Rb2SnBr2I2 in I4/mmm, on the lattice of Rb2GeBr2I2 by hybrid DFT (HSE06) → bulk modulus 22 GPa
Rb2Sn2PBi in P3m1 by SevenNet-l3i5 (machine-learned potential) → elastic constant C44 7.28 GPa, Poisson's ratio (Hill average) 0.313, longitudinal speed of sound in a polycrystal 2.305 km/s, transverse speed of sound in a polycrystal 1.203 km/s, elastic Debye temperature 120.1 K
CuGe2SSe2 in P3m1 by DFT-PBEsol (remark: without LO-TO splitting) → top optical phonon 241 cm-1
Sb2STe2 in P2/m, -1% uniaxial strain along [010] by rev-vdW-DF2 → volume 29.9 Å³/atom
MgSn2O3 in C2/m by rev-vdW-DF2 → volume 17.3 Å³/atom
ordered In0.75Al0.25P0.75As0.25 in Pm, on the lattice of In3AlP3Sb by DFT-PBEsol → calculated smallest direct gap 0.367 eV
Fe9Al2Zn in P-3m1 by DFT-PBEsol → volume 11.6 Å³/atom
Ni7Al2 in P-3m1 by EAM (force field) → bulk modulus 116 GPa
Sn4ZnSe2Te3 in R3m by DFT-PBEsol → volume 27.4 Å³/atom
LuNi2TaO6 in R3 by DFT (r2SCAN) → shear modulus (Hill average) 74.83 GPa, Young's modulus (Hill average) 197.1 GPa, elastic constant C11 284.4 GPa, elastic constant C12 141.3 GPa, elastic constant C13 129.0 GPa
Cd2Hg2Te3S in P1, -2% uniaxial strain along [001] by Stillinger-Weber (force field) → energy relative to the unstrained cell 1.590 meV/atom, uniaxial stress, positive in tension -0.798 GPa
ordered Ba0.5Sr0.5LaNO in R3m, R3m order with 20% unlike pairs by hybrid DFT (HSE06) → calculated band gap 2.18 eV
ordered Cs1.5Li0.5PdH2 in Amm2 by PET-MAD-S 1.6+D3(BJ) (machine-learned potential) (remark: without LO-TO splitting) → top optical phonon 1735 cm-1
Au3VSSe3 in R3m by DFT (r2SCAN) → bulk modulus 35 GPa
ordered Zr2Al0.5In0.5 in Pmma by HSE12s → calculated band gap 0.00 eV
Fe5PdNi6 in Cmmm by DFT (r2SCAN) → net moment 1.56 μB/atom
36H-SiC, +4.5% uniaxial strain along [0001], other dimensions held by hybrid DFT (HSE06) → calculated smallest direct gap 3.906 eV, energy relative to the unstrained cell 35.03 meV/atom, uniaxial stress, positive in tension 23.32 GPa; vs observed: unstrained SiC (3C, F-43m): smallest direct gap = 6.0 eV (298 K)
HfO2 in Pbcn by hybrid DFT (HSE06) → longest distance from Hf to its first shell of neighbours 2.149 Å
FePtAl2 in P4/mmm by DFT (LDA) → bulk modulus 214 GPa
Li2SnGeTe4 in Cm by SCAN+rVV10 → hole mass (harmonic mean over directions) 0.436 m_e
CaTiP2O8 in C2/m by DFT (r2SCAN) → median energy of the optical transitions 9.445 eV
Ba2SnI6 in R-3m by PBE0 → calculated smallest direct gap 3.431 eV
Ag3TlZrS4 in P-43m, -0.5% biaxial strain in the (001) plane by hybrid DFT (HSE06) → volume 27.8 Å³/atom
RuSb4 in C2221 by r²SCAN+D3(BJ) → volume 25.1 Å³/atom